Simulation summary

- ruthenium (Ru) (P6_3/mmc, hexagonal), Ir_{Ru}: r2SCAN relaxation volume (216-site supercell) 0.7 Å³, distance from the defect atom to the nearest Ru atom 2.65 Å, Bader charge of the Ir defect atom -0.43 e
- beta-gallium oxide, Cu_{Ga}, lowest-energy configuration for each charge state: DD-r2SCAN (remark: the supercell may bias an open shell's anisotropy; not checked against measurements) slope of the formation energy with tensile biaxial strain in the (001) plane (charge -1, Fermi level at the valence band top) -65 meV/%, slope of the formation energy with tensile strain under uniaxial stress along [100] (charge -1, Fermi level at the valence band top) 10 meV/%
- ordinary In-O bond in the near-interface region of a-SiO2 on a-InGaZnO4, model 2, 0.4 Å into the amorphous SiO2 from interface 1, total charge 0, reaction: In-O + H2O → In-OH + H-O: HSE06 + transition-state theory with a kT/h prefactor (remark: one path at one site in one model; the bonds that change differ from those named; an end point may not be fully relaxed; may include a change elsewhere in the stack; the start differs between HSE06 and r2SCAN; not checked against measurements) log10 of the zero-point-corrected forward rate per second (at 125 °C) -15.6, log10 of the zero-point-corrected forward rate per second (at 400 °C) -3.7
- decomposition of surface-bound CH3CH2OH to surface-bound CH3CHOH and H on Mo(110) with 5.3 coadsorbed Br atoms per nm², surface cell area 1.12 nm²: harmonic transition-state theory on RPBE//rev-vdW-DF2 (remark: the barrier may be too high, as the path starts above the reactants' lowest state; the layer rearranges into a higher form than its reference, and a lower one may exist; any barrier to entering the layer is left out) log10 of the reaction probability per collision from the gas (300 °C, if the layer doesn't block it) -15.5
- cubic zinc telluride: r2SCAN top of the phonon bands (216-site supercell, without LO-TO splitting) 204 cm-1
- Si0.5Ge0.5(100)-(2×1):H surface (initially one H per dimer atom) with HCl added at a coverage of 1.6 nm⁻², recoil ejection of Cl from the surface, T = 0 K, cell area A = 1.22 nm², outward recoil ⊥ surface, outermost Cl bound to 1 surface Si: RPBE on r2SCAN geometries (remark: not checked against measurements) frozen-atom removal energy (to take neutral Cl far away with every atom frozen) 3.87 eV
- aqueous-phase complexation reaction Zr(OH)4(H2O)2 + NCS⁻ + H⁺ ⇌ Zr(NCS)(OH)3(H2O)2 + H2O, ligand, in any protonation state: thiocyanate: PBE0-D3(BJ)/SMD//B3LYP-D4 with no outer waters and a literature proton hydration energy (remark: not checked against measurements, and ωB97M-V/SMD's mean absolute error on binding constants is 8.1 log units) log10 of the equilibrium constant at 25 °C 11.7
- amorphous mixed oxide of indium, gallium and zinc in the atomic proportions 5:1:6, Zn atom (bonded to 5 O; 2.52 Å from the defect) at interstitial H (charge -1; as a hydroxyl; nearest metals Zn at 2.4 Å, Zn at 2.5 Å, In at 2.6 Å, In at 2.6 Å and In at 3.1 Å): LAK on r2SCAN geometries (remark: such values missed their lab check; a learned potential made the glass; it may ionize in a larger cell; metals trap two of the electrons, and in HSE06 such forms are almost never as stable as charge +1; includes a lasting rearrangement of the glass) quadrupole coupling C_Q of ⁶⁷Zn -14.4 MHz
- Si(110) covered with hydrogen except at the reacting site, band of the rock of SiH3 bonded to Si (mixed with the motion of the slab's own bonds; 2 modes per cell) at the reacting site after the step SiH4(g) → SiH3* + H* (at two bonded surface atoms (bare Si and bare Si)), cell area 1.3 nm²: r2SCAN+rVV10 (remark: the product may have lower forms) harmonic wavenumber of the band's lowest mode 523 cm-1, harmonic wavenumber of the band's highest mode 532 cm-1
- polar orthorhombic (Pca21) ZrO2 with La on 12.5% of the cation sites and Ta on 12.5% of the cation sites, stress-free, one quasi-random Zr24La4Ta4O64 cell, uniform polarization reversal through the tetragonal structure: r2SCAN (remark: the same calculation in r2SCAN+rVV10 missed its lab check; the polar phase is strongly distorted; real films switch at far lower fields) intrinsic coercive field from the path's steepest slope (forward) 6.7 MV/cm, intrinsic coercive field from the path's steepest slope (backward) 6.6 MV/cm
- a Ga dangling bond (backed by three N) near the interface of Si3N4 on GaN(1-100), 0.7 Å into the GaN from interface 1, total charge 0, reaction: Ga• + H2 → Ga-H + H: LC-ωPBE (remark: one path at one site in one model; a doubtful saddle; no saddle lies above both ends; not checked against measurements) forward barrier 0.98 eV
- amorphous SiO2 with 4.1 OH per nm², reaction O-H* + (O)2SiHCl* → (O)3SiH* + HCl (later ligand exchange; following O-H* + SiHCl3 → O-SiHCl2* + HCl and then O-H* + O-SiHCl2* → (O)2SiHCl* + HCl; the grafted Si is bonded to two O of the surface), 1.45 nm² cell: r2SCAN+rVV10 (remark: not checked against measurements; one patch of a glass that a learned potential made) reaction energy (to the separated products, at the best site found) 1.16 eV